Computed values

formula, functional, remark, log10 of the bimolecular rate constant in cm³/(molecule·s) at 100 °C (high-pressure limit), log10 of the bimolecular rate constant in cm³/(molecule·s) at 200 °C (high-pressure limit), log10 of the bimolecular rate constant in cm³/(molecule·s) at 300 °C (high-pressure limit), log10 of the bimolecular rate constant in cm³/(molecule·s) at 400 °C (high-pressure limit)
the gas-phase ligand exchange MoO2Br2 + SiCl(CH3)3 → MoO2BrCl + SiBr(CH3)3, transition-state theory with Eckart tunneling on PW6B95-D3(BJ)//ωB97X-D3(BJ), not checked against measurements, -29.8, -26.8, -24.8, -23.4